First-principles data

We ran hybrid DFT (HSE06) on the (Sb_Sn–v_Sn) defect complex in rutile SnO2 (charge -2, spin 1/2, about C1 symmetry, nucleus: Sn with 6 O at 2.04 to 2.09 Å, 3.98 Å from the atom with the most spin) (remark: not fully relaxed; the isotropic part lacks core polarization) and found that its isotropic ¹¹⁹Sn hyperfine coupling a is 20.5 MHz and its axial ¹¹⁹Sn hyperfine coupling b (A∥ = a + 2b) is -0.33 MHz.